DFT results

compound	case	method	shortest bond length from Hf to hydroxide [Å]	longest bond length from Hf to hydroxide [Å]	bond length from Hf to water [Å]
aqueous [Hf(OH)5(H2O)]⁻	octahedral, singlet	B3LYP-D4/C-PCM with no outer waters	2.040	2.103	2.420